Simulation summary

HSE06 run on Be1 Hf1 Si1 (P6₃/mmc), substitutional Ga impurity at the Si site (Ga_Si), on 1 of 24 sublattice sites finished: computed occupied-unoccupied gap = 0.000 eV
HSE06 run on Cs2IrPdO6 (P-3m1), neutral H interstitial, 30-atom cell (remark: not the ground state) finished: computed occupied-unoccupied gap = 1.201 eV, total spin magnetic moment of the cell = 8 Bohr magnetons, maximum atom-resolved spin moment = 1.352 Bohr magnetons
HSEsol run on Ag1 Cr1 S4 Ti1 (I2₁2₁2₁), neutral Ag-on-Cr antisite (Ag_Cr), 28-atom supercell (remark: doubtful: the moment doesn't fit the electron count, so bands are partly filled on this k-mesh) finished: computed occupied-unoccupied gap = 0.000 eV, total spin magnetic moment of the cell = 8 Bohr magnetons, maximum atom-resolved spin moment = 2.903 Bohr magnetons
B3LYP run on Na1 O6 Ru1 Sr2 (P2₁/c), neutral Sr-on-Na antisite (Sr_Na), 40-atom supercell finished: computed occupied-unoccupied gap = 0.763 eV, total spin magnetic moment of the cell = 5 Bohr magnetons, maximum atom-resolved spin moment = 1.076 Bohr magnetons
PBEsol run on TaNb5P6 (C2) finished: computed occupied-unoccupied gap = 0.000 eV
rSCAN run on D019 trititanium aluminide finished: computed occupied-unoccupied gap = 0.000 eV
HSE06 run on ordered InAs₀.₈₇₅Sb₀.₁₂₅ (R3), neutral vacant In site (Va_In) (site 4 of 4), 32-atom supercell finished: computed occupied-unoccupied gap = 0.000 eV
BEEF-vdW run on Cu2 Ge1 O4 (C2/c), substitutional Sn impurity at the Ge site (Sn_Ge), on 1 of 4 sublattice sites finished: computed occupied-unoccupied gap = 0.112 eV
HSE06+D3(BJ) run on Y2CI2 (P-3m1), neutral Y vacancy, 45-atom cell finished: computed occupied-unoccupied gap = 0.617 eV, total spin magnetic moment of the cell = 3 Bohr magnetons
r2SCAN+D3(BJ) run on Mo1 S1 Te1 (P3m1), substitutional P impurity at the S site (P_S) (site 1 of 3), on 1 of 12 sublattice sites finished: computed occupied-unoccupied gap = 0.000 eV
r2SCAN run on S5 Ta3 (P1), substitutional Cl impurity at the S site (Cl_S) (site 7 of 10), on 1 of 20 sublattice sites finished: computed occupied-unoccupied gap = 0.000 eV
PBEsol run on ordered Cd₀.₅Hg₀.₅Se₀.₅Te₀.₅ (P3m1), neutral Te-on-Cd antisite (Te_Cd) (next to 4 Se), 32-atom supercell finished: computed occupied-unoccupied gap = 0.000 eV
HSE06 run on rhombohedral UCdO₄, substitutional Ag impurity at the Cd site (Ag_Cd), on 1 of 4 sublattice sites finished: computed occupied-unoccupied gap = 1.833 eV, total spin magnetic moment of the cell = 1 Bohr magnetons, maximum atom-resolved spin moment = 0.464 Bohr magnetons
HSE06 run on calcium pyroantimonate (Ca₂Sb₂O₇) (Fd3̄m), substitutional Bi impurity at the Sb site (Bi_Sb), on 1 of 8 sublattice sites finished: computed occupied-unoccupied gap = 0.882 eV
HSE06 run on Br2 O5 Sb4 (P2₁/c), neutral vacant Br site (Va_Br), 44-atom supercell finished: computed occupied-unoccupied gap = 1.604 eV, total spin magnetic moment of the cell = 1 Bohr magnetons, maximum atom-resolved spin moment = 0.153 Bohr magnetons
HSE06 run on chalcopyrite magnesium silicon diphosphide (I4̄2d), substitutional Mo impurity at the Mg site (Mo_Mg), Mo doping level: 6.25% finished: computed occupied-unoccupied gap = 1.083 eV
r2SCANh run on Ba1 O14 P4 V2 (P1̄), substitutional S impurity at the O site (S_O) (site 5 of 7), on 1 of 28 sublattice sites finished: computed occupied-unoccupied gap = 2.015 eV, total spin magnetic moment of the cell = 8 Bohr magnetons, maximum atom-resolved spin moment = 1.651 Bohr magnetons
HSE06 run on iron(II) diphosphate (Fe₂P₂O₇) (C2/m) finished: computed occupied-unoccupied gap = 3.720 eV, maximum atom-resolved spin moment = 3.713 Bohr magnetons
SG4 run on Ga5AlP4Sb2 (Pmm2), N substituting for P (next to 4 Ga), 1 in 8 finished: computed occupied-unoccupied gap = 0.000 eV
optB88-vdW run on ZrPtSi (P31m), Sn substituting for Si (next to 3 Pt and 6 Zr), 1 in 9 finished: computed occupied-unoccupied gap = 0.000 eV
HSE06 run on rhombohedral BiAlO3 (R3c), Au substituting for Al, 1 in 8 finished: computed occupied-unoccupied gap = 2.317 eV, total spin magnetic moment of the cell = 2 Bohr magnetons, maximum atom-resolved spin moment = 0.966 Bohr magnetons
HSE06 run on ordered In₀.₂₅Ga₀.₇₅P₀.₈₇₅As₀.₁₂₅ (R3m), substitutional Si impurity at the Ga site (Si_Ga) (site 5 of 6), on 1 of 18 sublattice sites finished: computed occupied-unoccupied gap = 0.000 eV
DD-r2SCANH run on NiBiF5 (C2/c), O substituting for F (site 1 of 3), 1 in 20 (remark: not the ground state) finished: computed occupied-unoccupied gap = 4.408 eV, total spin magnetic moment of the cell = 9 Bohr magnetons, maximum atom-resolved spin moment = 1.858 Bohr magnetons
DSH run on orthorhombic zinc silicon nitride, substitutional Cu impurity at the Zn site (Cu_Zn), on 1 of 8 sublattice sites finished: computed occupied-unoccupied gap = 5.045 eV, total spin magnetic moment of the cell = 1 Bohr magnetons, maximum atom-resolved spin moment = 0.877 Bohr magnetons